Computed values

r²SCAN predicts that Sc4Bi3Se (No. 65) (at 1.5 gigapascals) has a mean atomic volume of 25.0 Å^3/atom.
LDA predicts that Ag3Zn (Pm-3m) (on the lattice of Ag3Hg) has a calculated band-gap energy of 0.00 eV.
PET-OMAD-S (machine-learned potential) gives Au3In3S3Te2Se (Cm) an enthalpy of formation of -0.17 eV/atom.
GGA-PBEsol predicts that Hf4Fe4Cu2Rh2AlIn3 (No. 42) (+1% biaxial strain parallel to (001)) has a d_max from Al to its first coordination shell of 2.641 Å and an εzz (z normal to the (001) plane) of -1.235 %.
HSE12s gives Cu2AlGaO4 (No. 166) a θD from the mean sound velocity of 544.7 K.
RPA@PBEsol predicts that Nb3Ru (No. 123) (remark: doubtful: it includes the strain energy of another functional's geometry) has an enthalpy of formation of -0.24 eV/atom.
vdW-DF2 predicts that Tl2NbO3F (No. 107) (remark: doubtful) has an electron effective mass m* of 0.49 m0.
GGA-PBEsol predicts that face-centered cubic Au (+2.4% axial strain in the [110] direction) has a DOS near EF (about ±0.2 eV) of 0.283 states/eV per atom and an avg. Fermi velocity vF of 13.45 10⁵ m/s.